DFT results

Mn5BeTe6 (Cm, #8) / SCAN+rVV10 (remark: not the ground state; doubtful: it includes the strain energy of another functional's geometry) / mixing enthalpy with respect to F-43m BeTe and F-43m MnTe 13.52 meV/atom